| compound | space group | case | method | calculated smallest direct gap [eV] |
|---|---|---|---|---|
| SnSiGe2 | P-4m2 | biaxially strained by -2.25% in the (001) plane, cell otherwise fixed | DFT-HSE06 | 0.951 |
| CsRb5Au2Br4 | C2/m | (001)-plane biaxial strain: -1% | GW (G0W0 from r2SCAN) | 5.516 |